{"compound": "S-substituted BAs (F-43m, As-site dopant fraction 3.12%, dopant concentration 1.1×10²¹ cm⁻³)", "system": "periodically repeated neutral dopants, lattice constants fixed at the undoped r2SCAN values, no SOC", "method": "r2SCAN meta-GGA", "remark": "not checked against measurements", "Fermi level position above the conduction band edge of the undoped host in the rigid-band approximation (RBA) at the same electron count [eV]": 0.301, "DOS at the Fermi level in the rigid-band approximation (undoped host, same electron density) [per eV per cm³]": 6.7e+21}
{"compound": "GaSb (F-43m) with Sn on 6.25% of the Ga sites (1.1×10²¹ cm⁻³)", "system": "periodic array of neutral dopants, at the undoped r2SCAN+rVV10 lattice, no spin-orbit coupling", "method": "r2SCAN meta-GGA", "remark": "not checked against measurements", "Fermi level position above the conduction band edge of the undoped host in the rigid-band approximation (RBA) at the same electron count [eV]": 0.659, "DOS at the Fermi level in the rigid-band approximation (undoped host, same electron density) [per eV per cm³]": 6.5e+21}
{"compound": "C-substituted BP (F-43m, B-site dopant fraction 6.25%, dopant concentration 2.7×10²¹ cm⁻³)", "system": "periodically repeated neutral dopants, lattice constants fixed at the undoped r2SCAN values, no SOC", "method": "HSE06 on r2SCAN geometries", "remark": "not checked against measurements", "Fermi level position above the conduction band edge of the undoped host in the rigid-band approximation (RBA) at the same electron count [eV]": 0.476, "DOS at the Fermi level in the rigid-band approximation (undoped host, same electron density) [per eV per cm³]": 9.5e+21}
{"compound": "R3m-structured InGaZnO4 with 7.7×10²⁰ I atoms per cubic centimeter in place of 1.56% of its O atoms", "system": "layered crystal, Ga and Zn never sharing a layer, neutral dopant supercell, site bonded to 1 Ga and 3 Zn, cell not relaxed after doping (undoped r2SCAN lattice), no spin-orbit", "method": "LAK on r2SCAN geometries", "remark": "not checked against measurements", "Fermi level position above the conduction band edge of the undoped host in the rigid-band approximation (RBA) at the same electron count [eV]": 0.971, "DOS at the Fermi level in the rigid-band approximation (undoped host, same electron density) [per eV per cm³]": 1.5e+21}
{"compound": "Zn2SnO4 (P4122):Hf_Zn 6.25%, 1.5×10²¹ cm⁻³", "system": "neutral impurity under periodic boundary conditions, site surrounded by 6 O, site-symmetry group 2, cell held at the undoped r2SCAN lattice, without spin-orbit coupling", "method": "LAK on r2SCAN geometries", "remark": "not checked against measurements; another form is close in energy, and other methods may prefer it", "EF − EC (undoped host with the same number of electrons in jellium) [eV]": 1.916}
{"compound": "InP (F-43m) with Hf replacing 3.12% of the In atoms (6.1×10²⁰ cm⁻³)", "system": "ordered doping with neutral centers, lattice parameters constrained to undoped r2SCAN+rVV10 values, excluding spin-orbit coupling", "method": "LAK on r2SCAN geometries", "remark": "not checked against measurements; the band is ill-defined, so it's taken as rigid; dopant states pin the Fermi level, so the carrier count is an estimate", "electron Fermi energy referenced to the conduction band edge [eV]": 0.202}
{"compound": "cubic SrTiO3 (Pm-3m) doped with Ta on 6.25% of the Ti sites (1.0×10²¹ cm⁻³)", "system": "periodically repeated neutral dopants, lattice constants fixed at the undoped r2SCAN values, no SOC", "method": "LAK on r2SCAN geometries", "remark": "not checked against measurements; forms that distort the whole host were lower", "EF − EC (undoped host with the same number of electrons in jellium) [eV]": 0.149}
{"compound": "Ge-substituted ZnO (P63mc, Zn-site dopant fraction 2.08%, dopant density 8.8×10²⁰ cm⁻³)", "system": "neutral impurities periodically arranged on sites of 3m symmetry, undoped crystal's r2SCAN cell dimensions, no spin-orbit interaction", "method": "HSE06 on r2SCAN geometries", "remark": "not checked against measurements", "Fermi level position above the conduction band edge of the undoped host in the rigid-band approximation (RBA) at the same electron count [eV]": 1.443, "DOS at the Fermi level in the rigid-band approximation (undoped host, same electron density) [per eV per cm³]": 2.5e+21}
{"compound": "Zn2SnO4 (P4122):Ce_Zn 6.25%, 1.5×10²¹ cm⁻³", "system": "neutral impurity under periodic boundary conditions, site surrounded by 4 O, site-symmetry group 2, cell held at the undoped r2SCAN lattice, without spin-orbit coupling", "method": "LAK on r2SCAN geometries", "remark": "not checked against measurements", "electron Fermi energy referenced to the conduction band edge [eV]": 1.287}
{"compound": "In2O3 (Ia-3) with I on 1.04% of the O sites (4.8×10²⁰ cm⁻³)", "system": "periodic array of neutral dopants, at the undoped r2SCAN lattice, no spin-orbit coupling", "method": "r2SCAN meta-GGA", "remark": "not checked against measurements", "EF − EC (undoped host with the same number of electrons in jellium) [eV]": 0.846}
{"compound": "α-Ga2O3:Zr (R-3c) with 1.56% of Ga replaced by Zr (6.5 × 10^20 cm^-3)", "system": "periodically repeated neutral dopants, lattice constants fixed at the undoped r2SCAN values, no SOC", "method": "LAK on r2SCAN geometries", "remark": "not checked against measurements", "electron Fermi energy referenced to the conduction band edge [eV]": 0.848}
{"compound": "InSb (F-43m) with S replacing 1.56% of the Sb atoms (2.3×10²⁰ cm⁻³)", "system": "ordered doping with neutral centers, lattice parameters constrained to undoped r2SCAN+rVV10 values, excluding spin-orbit coupling", "method": "r2SCAN meta-GGA", "remark": "not checked against measurements; the band is ill-defined at some k-points; the Fermi level is uncertain; the sampled k-points may miss some valleys", "electron Fermi energy referenced to the conduction band edge [eV]": 0.922}